Q: What does r2SCAN+rVV10 give for the reaction GeCl4(g) → GeCl3* + Cl* (dissociative adsorption; GeCl3 goes to the Si atom and Cl to the Ge atom) at neighbouring atoms of two dimers in one row (bare Si and bare Ge) on otherwise hydrogen-covered silicon (001)-(2×1) surface (2.36 nm² cell) (remark: this method missed its lab check on barriers; a lower path may exist)?
A: The activation barrier (from the adsorbed state) is 0.19 eV, the transition-state energy (relative to the separated reactants) is -0.19 eV, the reverse barrier is 2.63 eV and the overall barrier (largest rise from any state to a later one) is 0.19 eV.

Q: What does HSE06-D3(BJ)//r2SCAN+rVV10 give for the etch step (*O)2Si(OH)2 + H2O(g) → (*O)Si(OH)3 + *OH (H2O breaking the Si-O back bond) on amorphous SiO2 with 4.1 OH per nm² (at a site where one Si atom starts bonded to O at 1.60, O at 1.63, O at 1.64, O at 1.64 Å, 1.45 nm² cell) (remark: r2SCAN+rVV10 missed its lab check on barriers; a higher saddle may lie on the way; one patch of a glass that a learned potential made; one site of one small amorphous model; the surface is metastable, as it has a lower form)?
A: The activation barrier (from the adsorbed state) is 1.29 eV and the transition-state energy (relative to the separated reactants) is 0.75 eV.

Task: estimate the ωB97M-V//r2SCAN+rVV10 result for the reaction HfCp(OMe)3 → Hf(C5H5)(OMe)2* + OMe* (HfCp(OMe)3 = (cyclopentadienyl)trimethoxohafnium) on amorphous HfO2 with 6.7 OH per nm² (1.19 nm² cell) (remark: r2SCAN+rVV10 missed its lab check on barriers; a lower path may exist; one patch of a glass that a learned potential made).
Answer: activation barrier (from the adsorbed state) 1.37 eV and transition-state energy (relative to the separated reactants) -1.65 eV

Q: What does ωB97M-V//r2SCAN+rVV10 give for the etch step (*Si)2(*SiF)SiF + HF(g) → (*Si)2SiF2 + *SiHF (HF breaking the Si-Si dimer bond) on silicon (100)-(2×1) with a single fluorine on each dimer atom (1.18 nm² cell) (remark: r2SCAN+rVV10 missed its lab check on barriers)?
A: The activation barrier (from the adsorbed state) is 1.57 eV, the transition-state energy (relative to the separated reactants) is 1.26 eV, the reverse barrier is 2.99 eV and the overall barrier (largest rise from any state to a later one) is 1.57 eV.

Task: estimate the HSE06-D3(BJ)//r2SCAN+rVV10 result for the reaction N-H* + N-SiHCl2* → (N)2SiHCl* + HCl (later ligand exchange; following N-H* + SiHCl3 → N-SiHCl2* + HCl; the grafted Si is bonded to one NH of the surface) on β-Si3N4(0001) with 6.0 NH2 and 6.0 NH per nm² (1.50 nm² cell) (remark: r2SCAN+rVV10 missed its lab check on barriers; a higher saddle may lie on the way; the saddle covers only a later part of the step).
Answer: activation barrier 1.20 eV, reverse barrier (from the adsorbed products) 0.35 eV and overall barrier (largest rise from any state to a later one, desorption included) 1.81 eV